C6H8N10 (space group P21/c) / r²SCAN+D4 / shear modulus 11 GPa / elastic modulus (E) 27 GPa
K3HP2O6F2 (space group Cc) / HSE06 / calculated energy band gap 6.98 eV